Simulation summary

Calculations on the aqueous reaction Si(OCH3)(OSiH3)3 + HF → SiF(OCH3)(OSiH3)2 + SiH3(OH) (undissociated molecules at 1 mol/L in pure water, no explicit solvent) with ωB97M-V/SMD//B3LYP-D4 (remark: checked against only a few measurements; the continuum hydrates HF too weakly) yield a reaction Gibbs energy ΔrG at 25 °C of -27.8 kJ/mol and an electronic reaction energy of -19.4 kJ/mol.
Calculations on the reaction in water with HF and Si(OH)3(OSiF(OH)2) as reactants and SiF2(OH)2 and Si(OH)4 as products (in pure water, 1 M undissociated molecules, continuum solvation only) with LC-ωPBE-D3(BJ)/SMD//B3LYP-D4 (remark: checked against only a few measurements; the continuum hydrates HF too weakly) yield a reaction Gibbs energy ΔrG at 25 °C of -23.7 kJ/mol.
Calculations on the reaction of H2O with SiH(OSiH3)3 in water to give Si(OH)(OSiH3)3 and H2 (in pure water, 1 M undissociated molecules, continuum solvation only) with r2SCAN-D4/SMD//B3LYP-D4 (remark: checked against only a few measurements) yield a reaction Gibbs energy ΔrG at 25 °C of -92.1 kJ/mol.
With ωB97M-V/SMD//B3LYP-D4, we obtain for the reaction of H2O2 with Ge(OH)3(OGeH3) in water to give Ge(OH)3(OOH) and GeH3(OH) (in pure water, 1 M undissociated molecules, continuum solvation only) (remark: checked against only a few measurements) a reaction Gibbs energy ΔrG at 25 °C of 20.0 kJ/mol and an electronic reaction energy of 23.4 kJ/mol.
With DLPNO-CCSD(T)/CBS//B3LYP-D4 plus ωB97M-V/SMD solvation, we obtain for the reaction of HF with Si(OH)3(GeH3) in water to give SiF(OH)3 and GeH4 (in pure water, 1 M undissociated molecules, continuum solvation only) (remark: checked against only a few measurements; the continuum hydrates HF too weakly) a reaction Gibbs energy ΔrG at 25 °C of -143.8 kJ/mol.
With PBE0-D3(BJ)/SMD//B3LYP-D4, we obtain for the aqueous reaction H3PO4 + H12N4O2Si4 (SMILES O[Si]1(O)N[SiH2]N[SiH2]N[SiH2]N1) → Si(OH)2(OP(O)(OH)2)(NHSiH2NHSiH2NHSiH2NH2) (in pure water, 1 M undissociated molecules, continuum solvation only) (remark: checked against only a few measurements) a reaction Gibbs energy ΔrG at 25 °C of -60.2 kJ/mol.
With ωB97M-V/C-PCM//B3LYP-D4, we obtain for the aqueous reaction H2O + GeF(OH)2(OSiH3) → SiH3(OH) + GeF(OH)3 (undissociated molecules at 1 mol/L in pure water, no explicit solvent) (remark: checked against only a few measurements) a reaction Gibbs energy ΔrG at 25 °C of -1.2 kJ/mol.
With LC-ωPBE-D3(BJ)/SMD//B3LYP-D4, we obtain for the aqueous reaction H3PO4 + H4O7Si4 (SMILES O[Si]12O[SiH]3O[SiH](O[SiH](O3)O1)O2) → H2O + H5O10PSi4 (SMILES O=P(O)(O)O[Si]12O[SiH]3O[SiH](O[SiH](O3)O1)O2) (undissociated molecules at 1 mol/L in pure water, no explicit solvent) (remark: checked against only a few measurements) a reaction Gibbs energy ΔrG at 25 °C of 14.8 kJ/mol.
Calculations on the aqueous reaction CH3C(O)OOH + SiH(SiH3)(OSiH3)2 → CH3COOH + SiH(OSiH3)3 (undissociated molecules at 1 mol/L in pure water, no explicit solvent) with DLPNO-CCSD(T)/CBS//B3LYP-D4 plus ωB97M-V/SMD solvation (remark: checked against only a few measurements) yield a reaction Gibbs energy ΔrG at 25 °C of -562.6 kJ/mol.
Calculations on the reaction of CH3C(O)OOH with Ge(OH)(SiH3)3 in water to give CH3COOH and Ge(OH)(SiH3)2(OSiH3) (in pure water, 1 M undissociated molecules, continuum solvation only) with r2SCAN-D4/SMD//B3LYP-D4 (remark: checked against only a few measurements) yield a reaction Gibbs energy ΔrG at 25 °C of -424.5 kJ/mol.
Calculations on the aqueous reaction HCl + SiF2(SiH3)2 → SiF2Cl(SiH3) + SiH4 (undissociated molecules at 1 mol/L in pure water, no explicit solvent) with ωB97M-V/C-PCM//B3LYP-D4 (remark: checked against only a few measurements) yield a reaction Gibbs energy ΔrG at 25 °C of -114.1 kJ/mol.
Calculations on the aqueous reaction HCl + SiF(OSiH3)3 → SiFCl(OSiH3)2 + SiH3(OH) (undissociated molecules at 1 mol/L in pure water, no explicit solvent) with ωB97M-V/SMD//B3LYP-D4 (remark: checked against only a few measurements) yield a reaction Gibbs energy ΔrG at 25 °C of 21.9 kJ/mol and an electronic reaction energy of 23.7 kJ/mol.
Calculations on the aqueous reaction H2O + Ti(OH)3(OTi(OH)3) → Ti(OH)4 + Ti(OH)4 (undissociated molecules at 1 mol/L in pure water, no explicit solvent) with PBE0-D3(BJ)/SMD//B3LYP-D4 (remark: checked against only a few measurements) yield a reaction Gibbs energy ΔrG at 25 °C of 14.3 kJ/mol.
With r2SCAN-D4/SMD//B3LYP-D4, we obtain for the reaction in water with H2O2 and Zr(OH)3(OZrF(OH)2) as reactants and ZrF(OH)2(OOH) and Zr(OH)4 as products (in pure water, 1 M undissociated molecules, continuum solvation only) (remark: checked against only a few measurements) a reaction Gibbs energy ΔrG at 25 °C of 1.4 kJ/mol.
Calculations on the reaction of H2O with Si(OH)3(NHSiH3) in water to give SiH3(NH2) and Si(OH)4 (in pure water, 1 M undissociated molecules, continuum solvation only) with DLPNO-CCSD(T)/CBS//B3LYP-D4 plus ωB97M-V/SMD solvation (remark: checked against only a few measurements) yield a reaction Gibbs energy ΔrG at 25 °C of -36.3 kJ/mol.
With LC-ωPBE-D3(BJ)/SMD//B3LYP-D4, we obtain for the reaction of CH3C(O)OOH with Si(SiH3)3(SiH2OH) in water to give CH3COOH and Si(SiH3)3(OSiH2OH) (in pure water, 1 M undissociated molecules, continuum solvation only) (remark: checked against only a few measurements) a reaction Gibbs energy ΔrG at 25 °C of -491.3 kJ/mol.